First-principles data

* Rb2NaAsF6 [Fm-3m]: r²SCAN lowest zone-center optical phonon frequency (negative if imaginary) 57.76 cm⁻¹, average high-frequency dielectric constant 2.331, long-wavelength refractive index n∞ averaged over polarisation directions 1.527, birefringence (ne − no) 0.000
* Mo3NbN4 [I4/mmm]: PBEsol lowest zone-center optical phonon frequency (negative if imaginary) -327.0 cm⁻¹
* Ta2W2Ru [C2/m]: r²SCAN lowest zone-center optical phonon frequency (negative if imaginary) 117.7 cm⁻¹
* CrMn2Ni [P4/mmm]: r²SCAN (remark: doubtful) lowest zone-center optical phonon frequency (negative if imaginary) 177.2 cm⁻¹
* Sr₃CaCl₈ [I4/mmm]: r²SCAN lowest zone-center optical phonon frequency (negative if imaginary) 33.62 cm⁻¹
* Mg₂Cd₃SSe₄ [R3m]: PBEsol lowest zone-center optical phonon frequency (negative if imaginary) 24.76 cm⁻¹
* HfVP [P-62m]: PBEsol lowest zone-center optical phonon frequency (negative if imaginary) 108.8 cm⁻¹
* GaAl₄N₅ [I4/m]: SevenNet-l3i5 (machine-learned potential) lowest zone-center optical phonon frequency (negative if imaginary) 187.8 cm⁻¹